B2GP-PLYP-D3(BJ)//ωB97X-D3(BJ) run on gaseous IrCl(PF3), name: chloro(trifluorophosphine)iridium (remark: not checked against measurements) finished: adiabatic ionisation energy = 8.79 eV, VEA = 3.29 eV, adiabatic electron affinity (AEA) = 3.57 eV, first VDE of the corresponding monoanion = 3.84 eV
r²SCAN + Boltzmann transport with a constant mean free path run on beta-NbPt3, structure optimized with r2SCAN, axes chosen so that c > b > a (remark: not checked against measurements) finished: three-axis-averaged transverse orbital Δρ/ρ(0) at Bℓ = 100 T nm (ℓ the mean free path) = 1.7 %, three-axis-averaged transverse orbital Δρ/ρ(0) at Bℓ = 1000 T nm (ℓ the mean free path) = 54 %, longitudinal orbital MR (three-axis average, field × mean free path = 100 T nm) = 0.78 %, longitudinal orbital MR (three-axis average, field × mean free path = 1000 T nm) = 18 %
r2SCAN meta-GGA run on polar orthorhombic HfO2 (space group 29) with a cation-site Ce fraction of 6.25%, (111) thin film under 0% epitaxial strain, equal biaxial, one Hf30Ce2O64 SQS supercell, single-domain, Cartesian 1 along the longest lattice vector of the polar cell, 3 along +P with fluorite as the zero of polarization (remark: not checked against measurements) finished: effective piezoelectric coefficient d33,f of a clamped film along the film normal = -2.54 pm/V
one-shot HSE06 on r²SCAN+rVV10 orbitals and geometries run on a free-standing (110) film of 8 cation layers cut from polar orthorhombic (Pca21) Hf0.5Zr0.5O2, polar axis c, Hf and Zr in alternate planes, with 1 × (O replaced by 2 Cl) on each face per 37 Å² cell (remark: not checked against measurements) finished: surface energy per unit area (mean of both faces, relative to the crystal and free HCl and H2O at 0 K) = 0.48 J/m2, excess energy over the bulk monoclinic (P21/c) polymorph and free HCl and H2O molecules at 0 K = 203.8 meV per cation, energy of the uncleaved crystal above the bulk monoclinic phase (space group P21/c) = 66.7 meV per cation, surface reaction energy for HCl on the bare film, per O swapped for 2 Cl with H2O eliminated (negative if downhill) = -2.562 eV, IE shift vs. bare film (from bulk Ev, avg. of both faces) = 2.72 eV
HSE06-D3(BJ)//r²SCAN+rVV10 run on α-AlF3(01-12), 5c site, reaction Al(SCH3)* + 2 F* → Al vacancy + AlF2(SCH3)(g) at a top Al atom (originally bonded to 5 F), surface area of 1.92 nm² per cell (remark: not checked against measurements) finished: energy required for desorption of the etch product = 5.25 eV
r²SCAN+rVV10 run on HCl adsorbed on bare Si(111), with adatoms and rest atoms (2×2), coverage 0.65 per nm², reacted: split into Cl (on Si) and H (on Si), 1 Cl-H bond opened (remark: this method missed its lab check; other products may be lower) finished: energy of reactive adsorption from the gas phase, negative for exothermic adsorption = -2.67 eV
PBEsol on rescaled r²SCAN geometries run on RhAl (space group Pm-3m, #221), free-standing (111) slab, 1.12 nm thick,, 13-atomic-layer slab, Al termination on both surfaces, 300 K, current ∥ [10-1] (remark: not checked against measurements) finished: ballistic electrical conductance per unit transverse length = 8.39 G₀/nm, G_ballistic/A = 0.583 ×10¹⁵ S/m², specific ballistic conductance (G/A) divided by its bulk value = 1.38, σ/σ_bulk in the constant relaxation time approximation with τ = τ_bulk = 0.933
DFT (PBEsol) run on Al3Ni (space group Pnma), Al vacancy (remark: the same calculation in r2SCAN missed its lab check on diffusion in compounds) finished: migration energy along c, referenced to the lowest-energy metastable state on the migration path = 0.33 eV
RPBE//rev-vdW-DF2 run on elementary step MoO(HCl)NCl* → MoONCl* + HCl* on the Mo/N termination of β-Mo2N(001) (remark: this method puts whole depositions too far uphill; a bond is so stretched that an adsorbate may be little more than its pieces) finished: surface reaction energy ΔE, each adsorbate in its own cell = -0.22 eV
HSE06 on r²SCAN geometries run on InGaZnO4 (amorphous, low density, 5.53 g/cm³), metal with a share of the trapped electrons at interstitial H (charge -1; with two electrons trapped on metals) (remark: such values missed their lab check; a learned potential made the glass; most sites may ionize in a larger cell; some sites include a lasting rearrangement of the glass; most sites are probably less stable than at charge +1) finished: ⁶⁷Zn QCC magnitude (C_Q), avg. of 8 sites where the metal is Zn = 25.5 MHz, smallest absolute ⁶⁷Zn NQCC (C_Q) of 8 sites with Zn in that position = 18.4 MHz, largest absolute ⁶⁷Zn quadrupole coupling constant C_Q among 8 sites occupied by Zn = 32.4 MHz, site-to-site variation in the absolute ⁶⁷Zn quadrupole coupling constant C_Q (1σ, 8 zinc sites) = 5.5 MHz
DFT (PBEsol) run on aluminum substituting for cobalt at the Σ5 (310)[001] symmetric tilt grain boundary in fluorite CoSi2, A = 0.89 nm² per solute (remark: not checked against measurements; the fracture surfaces are metastable) finished: free-surface minus interface segregation energy per solute atom (Rice-Wang, negative = embrittling), with the most stable site on either fracture surface = -0.70 eV
PBE0-D3(BJ)/SMD//B3LYP-D4 run on aqueous Si–Si hydrolysis of the silicon model cluster SiH2(OH)–SiH2OH, associative mechanism in pure water, 3 extra explicit H2O, alternative to the lowest-energy path found (remark: this method missed its lab check) finished: largest free energy barrier at 25 °C measured from the reactants or any preceding minimum = 108.6 kJ mol⁻¹
optB88-vdW//rev-vdW-DF2 run on SiCl2CH3 adsorbed on Sc/Si-terminated ScSi(010) (axes c < a < b) (remark: the same calculation in rev-vdW-DF2 missed its lab check; the program warned about an electronic state; some starts fell apart, so it may be short-lived) finished: E_form using CH4, SiH4, HCl and H2 gases as references = -3.62 eV
r²SCAN-D4//ωB97X-D3(BJ) run on the gas-phase ion-pair formation e⁻ + IrHCl3 → IrCl3⁺ + H⁻ + e⁻ (remark: not checked against measurements; a ground state's spin is unsure) finished: thermochemical reaction threshold ΔE(0 K) = 11.18 eV
PBEsol (partly with r²SCAN force constants) + T-matrix and Boltzmann transport run on alpha-Al2O3 (space group R-3c), As on Al's site, charge +2, no free-carrier scattering, averaged over directions (remark: the same calculation in r2SCAN missed its lab check on dopants that give free carriers; the defect's scattering is probably a little low) finished: lattice thermal conductivity at 300 K for a defect concentration of 1 × 10¹⁷ cm⁻³ = 36.5 W m⁻¹ K⁻¹, kL (300 K, defect conc. 1e18 cm⁻³) = 36.4 W m⁻¹ K⁻¹, lattice thermal conductivity (LTC) with 1 × 10^19 defects/cm^3 at T = 300 K = 35.6 W m⁻¹ K⁻¹, lattice thermal conductivity κL (300 K, 1e20 defects/cm³) = 30.4 W m⁻¹ K⁻¹, lattice thermal conductivity κL (300 K, 1e21 defects/cm³) = 17.9 W m⁻¹ K⁻¹
LAK + Boltzmann transport with a constant mean free path run on Co2Al9 (space group P21/c, #14), structure optimized with r2SCAN, axes chosen so that c > b > a (remark: not checked against measurements) finished: three-axis-averaged transverse orbital Δρ/ρ(0) at Bℓ = 100 T nm (ℓ the mean free path) = 3.0 %, three-axis-averaged transverse orbital Δρ/ρ(0) at Bℓ = 1000 T nm (ℓ the mean free path) = 64 %, longitudinal orbital MR (three-axis average, field × mean free path = 100 T nm) = 1.5 %, longitudinal orbital MR (three-axis average, field × mean free path = 1000 T nm) = 29 %
harmonic transition-state theory on rev-vdW-DF2 run on reaction MoO2Br2* + SiH3* → MoO2Br* + SiH3Br* on the Si-terminated tetragonal MoSi2(112) surface (remark: this method missed its lab check on barriers) finished: log10 of the forward rate coefficient in s⁻¹ per surface site at 200 °C, for unit coverages of the reactants = 0.8, log10 of the forward rate coefficient in s⁻¹ per surface site at 300 °C, for unit coverages of the reactants = 2.7, log10 of the forward rate coefficient in s⁻¹ per surface site at 400 °C, for unit coverages of the reactants = 4.1
r²SCAN+rVV10 run on polar o-HfO2 co-doped on the cation sublattice with La (12.5%) and Nb (12.5%), 0 GPa, one Hf24La4Nb4O64 quasirandom supercell, spatially uniform +P to −P switching, tetragonal pathway finished: transition-state cell volume normalized per cation site = 34.68 Å^3, calculated band gap (at the transition state) = 3.51 eV
ωB97M-V/SMD//B3LYP-D4 with 12 explicit outer waters and a learned potential's vibrations run on aqueous conversion of [Ta(C2H4O2)(OH)3(H2O)] (octahedral, singlet, ligand bound by 2 alcohol O) to [Ta(C2H5O2)(OH)4] (octahedral, singlet, ligand bound by 1 alcohol O and 1 alcohol OH, protonated at coordinated alcohol O), balanced by liquid water; ligand, in any protonation state: ethylene glycol (remark: not checked against measurements; unsure by about 10 kJ/mol) finished: Gibbs energy change under standard-state conditions at 25 °C = 17.0 kJ mol⁻¹
rev-vdW-DF2 run on reaction Ni(tmeda)Cl2* + H* → Ni(tmeda)Cl* + HCl* on Ni-terminated δ-Ni2Si(100) (axes b < a < c), tmeda: tetramethylethylenediamine (remark: this method puts whole depositions too far uphill) finished: surface reaction energy ΔE, each adsorbate in its own cell = -0.30 eV
ωB97M-V//ωB97X-D3(BJ) run on gas-phase dissociative ionization e⁻ + Ga(NEtMe)2 → Ga(NEtMe)⁺ + NEtMe + 2 e⁻ (remark: not checked against measurements) finished: thermochemical reaction threshold ΔE(0 K) = 8.22 eV
r2SCAN meta-GGA run on SrPtSn (space group Pnma, #62), r2SCAN cell and atomic positions, with c > a > b finished: Sharvin conductance per unit area through the (111) plane = 0.335 ×10¹⁵ S/m²
r²SCAN-D4/SMD//B3LYP-D4 with 12 explicit outer waters run on the aqueous equilibrium [Hf(C3H2O4)(OH)2(H2O)4] + C3H4O4 ⇌ [Hf(C3H2O4)2(H2O)3] + 3 H2O, ligand, in any protonation state: malonate (remark: not checked against measurements, and ωB97M-V/SMD's mean absolute error on binding constants is 1.8 log units) finished: log10 equilibrium constant (25 °C) = 9.7
ωB97M-V/SMD//B3LYP-D4 run on third transition state in the aqueous cleavage of the Si-Si bond of Si(OH)-Si under the dimer of a nine-atom cage cut from Si(100) and capped with H (a cluster model of silicon) by HF, 3 further explicit waters, etchant at 1 mol/L, associative path; at this point: 2 H transfers finished: partial charge on the central Si from IAO population analysis = 1.16 e, IAO charge q(Si) of the leaving atom = -0.14 e